First-principles data

formula & method & result & experimental value \\
\hline
monoclinic europium(III) phosphate & B3LYP & calculated electronic band gap 2.76 eV & - \\
α-chromium metal & r²SCAN0 & lattice parameter a 3.079 Å & a = 2.884 Å (bcc, X-ray diffraction) \\